Simulation summary

rev-vdW-DF2 gives an interstitial S impurity in the subsurface of Ir(211) (stepped) (1.4 S atoms/nm², most stable site up to 2.15 Å deep) (remark: a host atom moved far off its site) a signed vertical distance of S above the clean slab's top atoms of -1.42 angstrom, a shortest d(S–Ir) of 2.19 angstrom and a net charge on sulfur (Bader partitioning) of -0.09 e.